DFT results

compound & space group & theory & states at the Fermi level [per eV per atom] \\
\hline
VPdAsO & P4/nmm, No. 129 & r²SCAN & 0.67 \\
La$_{3}$PSe$_{2}$ & C2/m, No. 12 & r2SCAN+rVV10 & 0.42 \\
LaScFe$_{2}$Ge$_{2}$C & Cm, No. 8 & r²SCAN & 0.24 \\
Y$_{11}$In$_{6}$Ge$_{4}$ & I4/mmm, No. 139 & r²SCAN & 0.39 \\
BaV$_{4}$F$_{12}$ & I4/mmm, No. 139 & r2SCAN+U & 0.24 \\
Sc$_{4}$PdPt$_{2}$Ag & R$\bar{3}$m, No. 166 & r²SCAN & 0.56 \\
Li$_{3}$Pd$_{3}$Zn$_{2}$ & R3m, No. 160 & r²SCAN & 0.33 \\
Mn2FeIr & I-4m2 & r²SCAN & 0.41 \\
Na$_{2}$LiAs$_{2}$ & C2/m, No. 12 & r²SCAN & 0.33 \\
La5Y2In4 & P2/m & r²SCAN & 0.82 \\
VPdSi & Pnma & r²SCAN & 0.095 \\
Ba$_{3}$Rh$_{2}$Al$_{3}$ & Pnma, No. 62 & r²SCAN & 0.50 \\
Zr$_{2}$TaGe$_{2}$ & P4/mbm, No. 127 & r²SCAN & 0.35 \\
Rb$_{3}$K$_{2}$IrO$_{6}$ & C2/m, No. 12 & r²SCAN & 0.59 \\
BaRhGa$_{2}$ & Pmmn, No. 59 & r²SCAN & 0.63 \\
ScRh$_{2}$Pt & P4/mmm, No. 123 & r²SCAN & 0.79 \\
Sc$_{5}$Co$_{4}$Rh & P4/mmm, No. 123 & r²SCAN & 0.28 \\
lanthanum monogermanide (LaGe) & Cmcm, No. 63 & r²SCAN & 0.63 \\
Ca3RhBi2 & Pnma & r2SCAN+rVV10 & 0.33 \\
La$_{2}$Si & Pnma, No. 62 & r²SCAN & 0.53 \\
LaNb$_{6}$Sn$_{6}$ & P6/mmm, No. 191 & r²SCAN & 0.25 \\
Y$_{5}$PdGa$_{2}$ & Pbam, No. 55 & r²SCAN & 0.63 \\
Sr$_{4}$Nb$_{3}$MoO$_{12}$ & Im$\bar{3}$m, No. 229 & r2SCAN+U & 0.19 \\
Ni$_{4}$PdAlP & P4/mmm, No. 123 & r²SCAN & 0.16 \\